RPBE//rev-vdW-DF2 predicts that the reaction Nb(Cp)* + H* → Nb* + CpH* on Si-terminated NbSi2(10-12) (remark: the saddle has no imaginary mode on a rigid slab; the saddle is only one stage's, and another may be higher; the barrier may be too low, as DFT didn't follow the whole path; DFT didn't follow the whole path) has a transition-state energy relative to the separately adsorbed reactants of 4.05 eV.

r2SCAN-D4//ωB97X-D3(BJ) predicts that the gas-phase dissociative ionization e⁻ + SiPh(OMe)2 → Si(OMe)2⁺ + Ph + 2 e⁻ (remark: not checked against measurements) has a thermochemical threshold at 0 K of 10.48 eV.

PBE0-D3(BJ)/SMD//B3LYP-D4 with no outer waters predicts that the aqueous equilibrium [Ca(H2O)9]²⁺ + NO3⁻ ⇌ [Ca(NO3)(H2O)6]⁺ + 3 H2O (ligand, in any protonation state: nitrate) (remark: the same calculation in ωB97M-V/SMD missed its lab check; the method's mean absolute error on like measurements is 8.8 log units) has a log₁₀ K_bind (25 °C) of 6.3.

a collision-limit estimate on CCSD(T)//PBE0-D3(BJ) predicts that the gas-phase reaction BMe2(NiPr2) → BMe2 + NiPr2 (remark: not checked against measurements) has a log10 of the upper-bound first-order rate constant (s⁻¹) in the high-pressure limit at 200 °C of -34.2, a log10 of the upper-bound first-order rate constant (s⁻¹) in the high-pressure limit at 300 °C of -24.6 and a log10 of the upper-bound first-order rate constant (s⁻¹) in the high-pressure limit at 400 °C of -17.8.

r2SCAN with semicore states predicts that an O atom (bonded to 2 In and 1 Zn at 1.94 to 2.03 Å) in amorphous InGaZnO_x (In/Ga/Zn molar ratio 5/1/6) (defect-free, quenched sample 4) (remark: such values missed their lab check; a learned potential made the glass) has a ¹⁷O quadrupole coupling constant (C_Q) of 5.14 MHz.

RPBE gives Al3Ni5 in Cmmm (with the a axis shorter than b) (remark: not checked against measurements) a Sharvin conductance per unit area through the (111) plane of 0.602 ×10¹⁵ S/m² and a mean ballistic G/A, averaged over all planes of 0.580 ×10¹⁵ S/m².

CCSD(T)//ωB97X-D3(BJ) gives gaseous Hf(OH) (name: hydroxohafnium) (remark: not checked against measurements) a vertical IE of 6.60 eV and an AIE of 6.50 eV.

LDA predicts that perovskite SrTiO3 with 1 Al for Ti and 1 Nb for Ti in 4 formula units (lowest arrangement found, stress-free, space group P4/m, pseudocubic axes a ≤ b ≤ c) (remark: the same calculation in PBEsol on the r2SCAN+rVV10 structure missed its lab check) has an optical dielectric constant along the a axis of 5.47, a clamped-ion permittivity along the b axis of 5.47 and an optical dielectric constant along the c axis of 5.56.

r2SCAN+rVV10+SOC gives an adsorbed Au atom on an isolated single layer of 2D antimony in the buckled honeycomb phase (remark: such values missed their lab check) a charge-state transition level (+1/0) referenced to the VBM of -0.26 eV, a charge-state transition level (+1/0) under the CBM of 1.49 eV, an ε(+1/0) − E_vac of -5.06 eV, a charge-state transition level (0/-1) referenced to the VBM of 0.73 eV, a charge-state transition level (0/-1) under the CBM of 0.50 eV and an ε(0/-1) − E_vac of -4.07 eV.

r2SCAN+rVV10 gives a Si atom (in a molecule with no bond to the surface; bonded to 4 O) of intact adsorbed Si(OEt)4 on OH-terminated amorphous SiO2 (4.1 OH nm⁻²) (coverage 0.69 per nm²) (remark: one small patch, and a learned potential made the glass; the surface is metastable, as it has a lower form) a d_min(Si–O) of 1.61 Å, a d_max(Si–O) of 1.64 Å and a height above the topmost non-hydrogen atom of the adsorbate-free surface of 0.6 Å.

LAK on r2SCAN geometries predicts that an O atom (bonded to 3 Ga; 2.76 Å from the defect) at an O vacancy holding one H (charge +1; as H on metal; the missing O was bonded to 1 In and 2 Ga; nearest metals Ga at 1.7 Å, Ga at 1.9 Å, In at 2.2 Å, Ga at 3.4 Å and In at 3.4 Å) in amorphous InGaZnO_x (In/Ga/Zn molar ratio 1/4/1) (remark: such values missed their lab check; a learned potential made the glass) has a ¹⁷O quadrupole coupling constant (C_Q) of 5.41 MHz.

RPBE//rev-vdW-DF2 predicts that the C(CH2CH3)(O)CCHCHCH ring adsorbed on Ru(10-15) (remark: the same calculation in rev-vdW-DF2 missed its lab check) has a formation energy relative to CH4(g), H2O(g) and H2(g) of 8.59 eV.